First-principles data

C11H10ClN3O in P-1 / r²SCAN+rVV10 / mean Bader basin volume (C): 9.7 Å³ / mean Bader basin volume (H): 6.0 Å³ / mean Bader basin volume (O): 18.1 Å³ / mean Bader basin volume (N): 12.3 Å³ / mean Bader basin volume (Cl): 29.7 Å³
InZr3Sc6 in P21/m, #11 / r2SCAN meta-GGA / mean Bader basin volume (Sc): 16.2 Å³ / mean Bader basin volume (Zr): 34.4 Å³ / mean Bader basin volume (In): 37.0 Å³
MoTa2O6 in P42/mnm, #136 / r²SCAN+U / mean Bader basin volume (Ta): 9.1 Å³ / mean Bader basin volume (Mo): 13.6 Å³ / mean Bader basin volume (O): 12.6 Å³
HfNaRbS3 in C2/c, #15 / r²SCAN+rVV10 / mean Bader basin volume (Rb): 28.7 Å³ / mean Bader basin volume (Na): 9.5 Å³ / mean Bader basin volume (Hf): 13.7 Å³ / mean Bader basin volume (S): 35.8 Å³
ZnCaBaO3 in Cmcm, #63 / r2SCAN meta-GGA / mean Bader basin volume (Ba): 24.4 Å³ / mean Bader basin volume (Ca): 11.4 Å³ / mean Bader basin volume (Zn): 10.3 Å³ / mean Bader basin volume (O): 16.2 Å³
UCrTl2Cl8 in P-1, #2 / r²SCAN+U+rVV10 / mean Bader basin volume (Tl): 30.7 Å³ / mean Bader basin volume (Cr): 12.2 Å³ / mean Bader basin volume (U): 19.1 Å³ / mean Bader basin volume (Cl): 30.9 Å³
Ag6MoF12 in R-3 / r2SCAN meta-GGA / mean Bader basin volume (Ag): 19.7 Å³ / mean Bader basin volume (Mo): 9.2 Å³ / mean Bader basin volume (F): 14.2 Å³
MnZn3Se4 in P-43m, #215 / r2SCAN meta-GGA / mean Bader basin volume (Zn): 14.8 Å³ / mean Bader basin volume (Mn): 15.2 Å³ / mean Bader basin volume (Se): 31.9 Å³
Ni14FeSb in P4/mmm, #123 / r2SCAN meta-GGA / mean Bader basin volume (Fe): 10.4 Å³ / mean Bader basin volume (Ni): 10.9 Å³ / mean Bader basin volume (Sb): 15.3 Å³
SnK3Cl6 in R-3, #148 / r²SCAN+rVV10 / mean Bader basin volume (K): 21.4 Å³ / mean Bader basin volume (Sn): 17.4 Å³ / mean Bader basin volume (Cl): 35.2 Å³
SnBaRb2Sb2 in Pmc21, #26 / r²SCAN+rVV10 / mean Bader basin volume (Rb): 31.7 Å³ / mean Bader basin volume (Ba): 30.8 Å³ / mean Bader basin volume (Sn): 37.0 Å³ / mean Bader basin volume (Sb): 52.7 Å³
AlGa2Ag in R3m, #160 / r2SCAN meta-GGA / mean Bader basin volume (Ag): 18.0 Å³ / mean Bader basin volume (Ga): 18.3 Å³ / mean Bader basin volume (Al): 13.0 Å³
6H-CsNiF3 in P63/mmc / r²SCAN+U / mean Bader basin volume (Cs): 28.7 Å³ / mean Bader basin volume (Ni): 9.1 Å³ / mean Bader basin volume (F): 13.0 Å³
Sn8RhLa2 in P4/mmm, #123 / r2SCAN meta-GGA / mean Bader basin volume (La): 22.6 Å³ / mean Bader basin volume (Rh): 20.9 Å³ / mean Bader basin volume (Sn): 27.2 Å³
Pt4LaSi12 in Im-3, #204 / r2SCAN meta-GGA / mean Bader basin volume (La): 20.9 Å³ / mean Bader basin volume (Pt): 23.6 Å³ / mean Bader basin volume (Si): 14.9 Å³
IrMn3V4 in Pmmm, #47 / r2SCAN meta-GGA / mean Bader basin volume (V): 11.1 Å³ / mean Bader basin volume (Mn): 14.6 Å³ / mean Bader basin volume (Ir): 21.2 Å³